Calculated properties

- Ba$_{3}$SrMg$_{4}$F$_{16}$ (Cm): r2SCAN mean Ba Bader volume 23.1 Å3, mean Sr Bader volume 17.3 Å3, mean Mg Bader volume 4.5 Å3, mean F Bader volume 14.8 Å3
- Gd$_{3}$NSe$_{3}$ (Pnma): r2SCAN occupation n_4p per Se atom 4.7, occupied Se 4p band center relative to the valence band maximum -2.14 eV
- EuInGe$_{2}$O$_{7}$ (C2): r2SCAN shifted to the HSE06 gap long-wavelength index of refraction 1.76, ion-clamped dielectric constant 3.10, refractive index at 589 nm 1.79, static electronic birefringence 0.055, 589 nm birefringence 0.060, Abbe number (ν$_{d}$) 37
- Pb4CmF11 (R3m): r2SCAN mean Bader effective charge Q$_{B}$ of Pb 1.62 e, mean net Bader charge per curium atom 2.38 e, mean Bader effective charge Q$_{B}$ of F -0.81 e
- Co2ZnAl (Fm-3m): r2SCAN R at λ = 450 nm 48 %, R at λ = 550 nm 53 %, R at λ = 633 nm 57 %, R at λ = 650 nm 57 %
- Ca$_{2}$MnNbO$_{6}$ (P2$_{1}$/m): r2SCAN+U C$_{44}$ 100 GPa, C$_{55}$ 73.3 GPa, C$_{66}$ 85.7 GPa, C$_{15}$ 27.1 GPa, C$_{25}$ -3.1 GPa, C$_{35}$ 26.8 GPa
- Hf$_{3}$Pd$_{4}$Al (P4/mmm): r2SCAN main component V$_{zz}$ of the EFG tensor at Pd 4.13 ×10²¹ V/m², quadrupole asymmetry parameter for palladium 0.46, Pd NQCC (absolute value) 65.9 MHz, highest nuclear quadrupole resonance frequency of palladium 19.0 MHz, main component V$_{zz}$ of the EFG tensor at Al 1.58 ×10²¹ V/m², quadrupole asymmetry parameter for aluminum 0.00
- Ba(NH$_{3}$)$_{2}$Br$_{2}$ (R$\bar{3}$m): r2SCAN+rVV10 shifted to the HSE06 gap long-wavelength index of refraction 1.75, ion-clamped dielectric constant 3.08, refractive index at 589 nm 1.78, static electronic birefringence 0.036, 589 nm birefringence 0.037, Abbe number (ν$_{d}$) 38
- Au$_{8}$Ga (I4/mmm): r2SCAN Fermi-level DOS projected onto Au 5d orbitals (per eV per Au atom) 0.099, Fermi-level DOS projected onto Ga 4s orbitals (per eV per Ga atom) 0.14, Fermi-level DOS projected onto Ga 4p orbitals (per eV per Ga atom) 0.50
- TlNpO(PO$_{4}$) (C2/c): r2SCAN+U formation enthalpy -2.7 eV atom⁻¹
- V$_{2}$O$_{2}$(CN$_{2}$) (P$\bar{3}$m1): r2SCAN net spin moment 0.6 Bohr magnetons per atom
- Ba$_{2}$CuPtO$_{6}$ (P$\bar{3}$m1): r2SCAN+U Cu NQCC (absolute value) 17.5 MHz, highest nuclear quadrupole resonance frequency of copper 8.75 MHz, main component V$_{zz}$ of the EFG tensor at O -11.0 ×10²¹ V/m², quadrupole asymmetry parameter for oxygen 0.45, O NQCC (absolute value) 6.80 MHz, highest nuclear quadrupole resonance frequency of oxygen 1.97 MHz
- C24H12I4N2 (P-1): r2SCAN+rVV10 mean C Bader volume 11.4 Å3, mean H Bader volume 6.7 Å3, mean N Bader volume 15.5 Å3, mean I Bader volume 41.8 Å3
- Ba$_{6}$Sr$_{2}$RhPt (Fm$\bar{3}$m): r2SCAN shortest Ba–Rh distance 3.12 Å, shortest Ba–Pt distance 3.19 Å, shortest Ba–Sr distance 4.46 Å
- C$_{10}$H$_{18}$Cu$_{3}$N$_{4}$O$_{16}$P$_{4}$ (P$\bar{1}$): r2SCAN+rVV10 shifted to the HSE06 gap threshold energy for direct absorption of 1 per micrometer 3.82 eV, calculated energy difference ΔE (absorption onset minus band gap) 0.09 eV, threshold energy for direct absorption of 10 per micrometer 3.87 eV, absorption coefficient at 589 nm from direct transitions 0.00 per μm, photovoltaic efficiency limit of a 0.5 μm film from direct optical transitions 0.2 %
- ScVN$_{2}$ (P6$_{3}$/mmc): r2SCAN bulk modulus B$_{0}$ 272 GPa
- C$_{6}$H$_{12}$BNO$_{6}$ (C222$_{1}$): r2SCAN+rVV10 occupation n_2p per C atom 2.6, occupied C 2p band center relative to the valence band maximum -4.74 eV, occupation n_1s per H atom 0.6, occupied H 1s band center relative to the valence band maximum -5.21 eV, occupation n_2p per B atom 1.1, occupied B 2p band center relative to the valence band maximum -6.25 eV
- KRaUO$_{4}$ (I4mm): HSE06 calculated band-gap energy 3.7 eV
- CdAl$_{2}$Se$_{2}$S$_{2}$ (C2): r2SCAN S NQCC (absolute value) 12.5 MHz, highest nuclear quadrupole resonance frequency of sulfur 6.35 MHz
- MnPd$_{4}$In$_{3}$ (P4/mmm): r2SCAN N(E$_{F}$) 0.38 per eV per atom
- Tc$_{5}$Si$_{3}$ (I4/mcm): r2SCAN mean Bader effective charge Q$_{B}$ of Tc -0.11 e, mean Bader effective charge Q$_{B}$ of Si 0.18 e
- SrCuAs$_{2}$ (P4/nmm): r2SCAN shortest Cu–As distance 2.45 Å, minimum As–As interatomic distance 2.78 Å, shortest Sr–As distance 3.16 Å
- La$_{8}$SiBi$_{5}$ (I$\bar{4}$): r2SCAN+rVV10 mean La Bader volume 26.3 Å3, mean Si Bader volume 36.6 Å3, mean Bi Bader volume 43.7 Å3
- Hf$_{6}$CuC$_{4}$ (Cmcm): r2SCAN cell volume per atom 14 A^3/atom